{"formula": "clean W(110)", "case": "ordered monolayer of the amine C18H39N (R-NH2 → RNH2*, R = octadecyl), 3.54 molecules per nm², 1 per cell", "xc": "r2SCAN+rVV10 on rev-vdW-DF2 geometries", "remark": "this kind of calculation missed its lab check; such changes were mostly too negative", "change in work function on coating [eV]": -2.74}